## BAl3Sb4 (P-4m2)
SCAN results
hole mass (harmonic mean over directions): 0.165 m_e

## MgSnS<sub>3</sub> (R-3, #148)
rVV10 results
hole mass (harmonic mean over directions): 0.830 m_e
shear modulus (Hill average): 27.14 GPa
Young's modulus (Hill average): 71.63 GPa
elastic constant C11: 112.8 GPa
elastic constant C12: 54.61 GPa

## Pb<sub>3</sub>Cd<sub>2</sub>S<sub>3</sub>Te<sub>2</sub> (R3m, #160)
BEEF-vdW results
hole mass (harmonic mean over directions): 0.502 m_e

## NaAsTe2 (R3m)
r2SCAN results
hole mass (harmonic mean over directions): 0.568 m_e

## LiAsSe<sub>2</sub> (R3m, #160)
PBEsol results
hole mass (harmonic mean over directions): 0.442 m_e
elastic constant C11: 98.80 GPa
elastic constant C12: 28.71 GPa
elastic constant C13: 20.76 GPa
elastic constant C33: 94.98 GPa

## YGaAl<sub>2</sub>N<sub>4</sub> (Cm, #8)
PBEsol results
hole mass (harmonic mean over directions): 1.726 m_e
shear modulus (Hill average): 56.95 GPa
Young's modulus (Hill average): 152.8 GPa
Poisson's ratio (Hill average): 0.341
longitudinal speed of sound in a polycrystal: 7.260 km/s

## Cu<sub>2</sub>InAlSeS<sub>3</sub> (P1, #1)
PBEsol results
hole mass (harmonic mean over directions): 0.389 m_e
shear modulus (Hill average): 29.24 GPa
Young's modulus (Hill average): 78.06 GPa
Poisson's ratio (Hill average): 0.335
longitudinal speed of sound in a polycrystal: 5.071 km/s

## Ca4GeS5 (I4)
r2SCAN results
hole mass (harmonic mean over directions): 0.795 m_e

## Sr4Zr3PbO12 (Im-3m)
r2SCAN+rVV10 results
remark: doubtful
hole mass (harmonic mean over directions): 1.276 m_e

## Ga5In3N8 (P3m1)
r2SCAN+rVV10 results
hole mass (harmonic mean over directions): 0.439 m_e

## Ba<sub>3</sub>S<sub>2</sub>Se (P-3m1, #164)
LDA results
hole mass (harmonic mean over directions): 0.507 m_e
shear modulus (Hill average): 26.36 GPa
Young's modulus (Hill average): 66.97 GPa
elastic constant C11: 81.75 GPa
elastic constant C12: 27.00 GPa

## SrLaPSe (R3m)
LDA results
hole mass (harmonic mean over directions): 0.593 m_e

## MgPb<sub>2</sub>S<sub>3</sub> (Immm, #71)
PBEsol results
remark: doubtful
hole mass (harmonic mean over directions): 0.257 m_e

## AuAgF<sub>6</sub> (P312, #149)
LDA results
remark: doubtful
hole mass (harmonic mean over directions): 0.826 m_e

## Cs<sub>2</sub>SrI<sub>3</sub>Cl (Immm, #71)
PBEsol results
remark: doubtful
hole mass (harmonic mean over directions): 1.657 m_e

## GeBiSe<sub>3</sub> (R-3, #148)
r2SCAN+rVV10 results
hole mass (harmonic mean over directions): 0.421 m_e

## RbNa2SbSeS3 (Cm)
PBEsol results
hole mass (harmonic mean over directions): 1.620 m_e

## Zn<sub>2</sub>Sn<sub>2</sub>P<sub>3</sub>Sb (C2, #5)
PBEsol+D3(BJ) results
hole mass (harmonic mean over directions): 0.107 m_e

## Mg<sub>3</sub>ZnGe<sub>4</sub>As<sub>8</sub> (P1, #1)
HISS results
hole mass (harmonic mean over directions): 0.240 m_e
energy of mixing from ZnGeAs2 and MgGeAs2 in the Pna21 structure: 6.364 meV/atom

## SrMg<sub>2</sub>Ti<sub>2</sub>O<sub>7</sub> (Imm2, #44)
PBEsol results
hole mass (harmonic mean over directions): 1.548 m_e

## InAl<sub>4</sub>P<sub>5</sub> (R3m, #160)
vdW-DF3-opt2 results
hole mass (harmonic mean over directions): 0.362 m_e

## Cs2AgBr (R3m)
TASK results
hole mass (harmonic mean over directions): 3.148 m_e

## Li<sub>2</sub>BeSiTe<sub>4</sub> (I-4, #82)
SG4 results
hole mass (harmonic mean over directions): 0.349 m_e

## MgTiN<sub>2</sub> (Pmmn, #59)
PBEsol results
hole mass (harmonic mean over directions): 0.473 m_e

## Ba<sub>2</sub>HfO<sub>4</sub> (Pbam, #55)
r2SCAN results
remark: doubtful
hole mass (harmonic mean over directions): 1.457 m_e

## Zn<sub>3</sub>Al<sub>2</sub>S<sub>5</sub>Se (R3, #146)
r2SCAN results
hole mass (harmonic mean over directions): 1.239 m_e

## CaGa<sub>2</sub>P<sub>2</sub>O<sub>7</sub> (R32, #155)
OFR2 results
hole mass (harmonic mean over directions): 1.930 m_e

## ScBi<sub>3</sub>As<sub>4</sub>O<sub>16</sub> (P2, #3)
r2SCAN results
hole mass (harmonic mean over directions): 0.884 m_e
highest zone-centre vibration of the computed cell: 832.7 cm⁻¹
energy of mixing from BiAsO4 and ScAsO4 in the Pbcn structure: 14.84 meV/atom

## Sr<sub>2</sub>La<sub>2</sub>Ag<sub>2</sub>Se<sub>5</sub>S (C2/m, #12)
PBEsol results
hole mass (harmonic mean over directions): 0.352 m_e
shear modulus (Hill average): 23.19 GPa
Young's modulus (Hill average): 59.97 GPa
highest zone-centre vibration of the computed cell: 241.7 cm⁻¹
energy of mixing from SrLaAgSe3 and SrLaAgS3 in the C2/m structure: 7.622 meV/atom
Poisson's ratio (Hill average): 0.293

## Mg<sub>2</sub>CuAlSe<sub>4</sub> (I-42m, #121)
PBEsol results
hole mass (harmonic mean over directions): 0.597 m_e
shear modulus (Hill average): 19.60 GPa
Young's modulus (Hill average): 52.86 GPa
elastic constant C11: 72.90 GPa
elastic constant C12: 50.17 GPa

## K2LuGaO4 (P2/m)
MVS results
remark: doubtful
hole mass (harmonic mean over directions): 1.553 m_e

## Na3NbSe4 (I-43m)
PBEsol results
hole mass (harmonic mean over directions): 0.601 m_e
elastic constant C11: 42.24 GPa
elastic constant C12: 13.29 GPa
elastic constant C44: -0.99 GPa
shear modulus (Hill average): 3.34 GPa